Computed values

Crystal; Symmetry; Case; Functional; Average volume per atom [Å^3/atom]
LaPd4Al3; C2/m; -1% biaxial strain in the (0001) plane; r2SCAN; 17.5
L12 PtCo3; -; -; EAM (force field); 11.9